Simulation summary

We ran rev-vdW-DF2 on the dissociative step O2* → 2 O* on the Rh(111) slab precovered to 2.5 Me-amd nm⁻² (1.57 nm² cell, Me-amd: N,N'-dimethylacetamidinate) and found that its oxygen–oxygen distance in the transition structure (bond being broken) is 1.66 Å, its magnitude of the TS imaginary frequency with the slab atoms held fixed is 391 cm⁻¹, its net Bader charge on the adsorbate in the activated complex is -0.99 e and its zero-point energy contribution to the forward activation barrier is -0.03 eV. We ran rev-vdW-DF2 on H2O2* decomposition to 2 OH* on the (111) surface of iridium already carrying 1.9 cyclopentadienyl (Cp) groups per square nanometer (surface cell area 1.61 nm²) (remark: the layer has a lower arrangement that the search missed) and found that its oxygen–oxygen distance in the transition structure (bond being broken) is 1.62 Å, its magnitude of the TS imaginary frequency with the slab atoms held fixed is 318 cm⁻¹, its net Bader charge on the adsorbate in the activated complex is -0.17 e and its zero-point energy contribution to the forward activation barrier is -0.04 eV.